First-principles data

HoScPd (space group Pnma)
functional: r²SCAN
q_Bader(Pd): -2.60 e

ScPdZn (space group Cmcm)
functional: r²SCAN
q_Bader(Pd): -1.47 e